Task: estimate the r²SCAN result for Nb$_3$Zn [Pm$\bar{3}$n, cubic].
Answer: computed energy band gap 0.00 eV

Task: estimate the GGA-PBEsol result for Sc2Pt2Pd2ZnCd [P-4m2] (2 + 2 superlattice).
Answer: computed energy band gap 0.00 eV

Q: What does PBEsol+DMFT give for BiCo$_2$In$_2$Ni$_2$Sb [Pm, monoclinic] (SL with (m, n) = (1, 1))?
A: The computed energy band gap is 0.00 eV.

Task: estimate the r²SCAN+rVV10 result for a 2D form of S$_2$SnZn (bilayer, 180° twist, S above a hollow site).
Answer: computed energy band gap 0.00 eV